Q: What does r²SCAN give for the (401) face of alpha2-Au3Zn?
A: The electron work function is 4.92 eV.

Q: What does GGA-PBEsol give for Ti10Hg2PbB16 (space group P3m1)?
A: The heat of formation is -0.93 eV/atom.

Task: estimate the r²SCAN+rVV10 result for Mg2Al2Se5 (space group R-3m, No. 166).
Answer: E_f(V_Se) at the surface 4.38 eV

Q: What does r²SCAN+rVV10 give for LiBaAgTe2 (space group I-4m2, No. 119)?
A: The heat of formation is -1.21 eV/atom.

Q: What does HSE give for NaGaSe2 (space group I4/mcm, No. 140)?
A: The theoretical band gap is 2.61 eV.

Task: estimate the r²SCAN result for the (001) face of AlZr3Si2Se3 (space group Pmmn, No. 59) (remark: on (001), nearest to Se and Zr).
Answer: r2SCAN activation energy for H2 dissociation from the gas phase 1.91 eV, H2 dissociation TS energy (r2SCAN) 1.91 eV and final-state energy for H2 dissociation onto adjacent sites (r2SCAN) 1.66 eV

Q: What does r²SCAN give for PrCoB4 (space group I4/mmm, No. 139)?
A: The mass density is 6.32 g cm⁻³, the signed distance to the hull of all other phases (positive above) is 31 meV/atom and the density of states at the Fermi level is 0.16 per eV per atom.

Task: estimate the r²SCAN+rVV10 result for CuSbAs2 (space group I-42d, No. 122).
Answer: mass density 5.83 g cm⁻³, signed distance to the hull of all other phases (positive above) 65 meV/atom, cohesive energy per atom 3.20 eV/atom and density of states at the Fermi level 0.09 per eV per atom

Q: What does r²SCAN+rVV10 give for the (130) surface of KPb12MoS14 (space group P1) (remark: may be polar)?
A: The surface energy is 0.41 J m⁻².

Task: estimate the r²SCAN result for the (100) face of B20 RhSi.
Answer: surface energy 1.51 J m⁻²

Task: estimate the r²SCAN+rVV10 result for CrB2O6 (space group P21, No. 4).
Answer: total magnetic moment per atom 0.00 μB per atom

Task: estimate the r²SCAN+D4 result for TiNbTe4 (space group C2/m, No. 12).
Answer: heat of formation -0.69 eV/atom

Q: What does r²SCAN, averaged at 300 K, over all directions give for Li2CdGeS4 (space group I-4)?
A: The avg. m_h* is 1.52 m_e.

Q: What does r²SCAN give for the (10-1) surface of Sm4RhSn4 (space group C2/m)?
A: The electron work function is 3.20 eV.

Task: estimate the r²SCAN result for InMo3O6 (space group Cm).
Answer: theoretical band gap 0.35 eV

Q: What does r²SCAN give for the (10-14) surface of ZnAlMoO4 (space group R3m) (remark: may be polar)?
A: The surface energy is 1.78 J m⁻².